DFT results

GdSnS (space group P4/nmm)
functional: MACE-MPA-0 (machine-learned potential)
volume: 29.7 A^3/atom

CoZn (space group Pm3̄m)
functional: LDA
c12: 182.8 GPa
c44: 151.7 GPa
Poisson's ratio νH in the Hill approximation: 0.333